Calculated properties

TiNbAu in P-3m1 by DFT-HSE06 → formation energy -0.24 eV/atom